Computed values

ordered Hf0.2Zr0.8S0.2Se1.8 (Cm, no. 8)
functional: LDA
remark: doubtful: it includes the strain energy of another functional's geometry
E_mix (ref. Hf5SSe9 and Zr5SSe9, both Cm): -1.476 meV/atom